DFT results

With r²SCAN, we obtain for Ta₂WMn (space group Pmma) a formation energy of -0.1 eV per atom.